DFT results

Calculations on an O vacancy near the a-HfO₂/monolayer-WS₂ interface (interface 1, 1.1 Å into a-HfO₂, site CN = 2 (Hf), ε_F at VBM of ML-WS₂, μ set by the O₂ molecule) with HSE06+D3(BJ) (remark: one site in one model; the defect moves or rebonds away from this site; a lower structure may be missing; not checked against measurements) yield an E^f (q = +2) of 0.01 eV.
Calculations on HCO adsorbed on Mo(110) precovered with 7.1 F per nm² (1.12 nm² cell) with optB88-vdW//rev-vdW-DF2 (remark: the same calculation in rev-vdW-DF2 missed its lab check on clean surfaces; the layer rearranges into a higher form than its reference, and a lower one may exist) yield a ΔE_form with CH₄, H₂O and H₂ gases as the energy reference of 0.68 eV and a ΔE_ads relative to the clean surface (positive = weaker adsorption) of 0.52 eV.